Simulation summary

According to r2SCAN+SOC, Ir$_3$Rh$_2$(110) surface in I4/mmm (3.8 Å slab) has an E$_{vac}$ − E$_F$ of 5.47 eV.
At the DFT (r2SCAN) level, a neutral Ga monovacancy (site 3 of 3) in Sr$_2$Zn$_3$Ga$_4$Si in P$\bar{4}$m2 (cell size N$_{atoms}$ = 30) shows a DOS within ~0.4 eV of E$_F$ of 0.299 states/eV per atom.
At the MACE-MPA-0 (machine-learned potential) level, MgZnSe$_2$ in Cm shows a θ$_D$ from elastic constants of 256.1 K.
At the DFT (LDA) level, the (110) surface of TiVRuSn in F-43m (6.7 Å film) shows an E$_{vac}$ − E$_F$ of 4.56 eV.
According to DFT (r2SCAN), Ba$_2$CrO$_3$F(100) surface in P4/nmm (7.9 Å slab) has a net magnetic moment μ of 0.43 μ_B/atom.
At the PBEsol+DMFT level, MnRh$_3$Ga$_2$(11$\bar{2}$0) surface in P$\bar{3}$m1 (6.3 Å slab) shows a calculated bandgap of 0.00 eV.
According to hybrid DFT (HSE06), ScZrP$_2$(110) surface in P4/mmm (10.5 Å slab) (remark: doubtful) has an E$_{vac}$ − E$_F$ of 3.60 eV.
At the hybrid DFT (HSE06) level, Pd$_{12}$In$_3$Sb in P4/mmm shows a DOS within ~0.4 eV of E$_F$ of 0.394 states/eV per atom.
At the SevenNet-l3i5 (machine-learned potential) level, the (110) surface of Ti5Co4Cu in P4/mmm (8.3 Å film) shows a surface formation energy of 1.38 J/m^2.
According to PET-OMat-S (machine-learned potential), Mg$_3$Y$_3$CuZn$_2$ in P$\bar{6}$2m has a volume per atom of 22.3 Å³ per atom.
According to HSE03, Hf$_2$Ge(101) surface in I4/mcm (10.2 Å slab) has a DOS within ~0.2 eV of E$_F$ of 0.439 states/eV per atom.
According to DFT (PBEsol), a neutral Rh-on-Mg antisite in MgRh2PtB in P4/mmm (30-atom cell, from the pure elements) has an E$_f$ of 3.28 eV.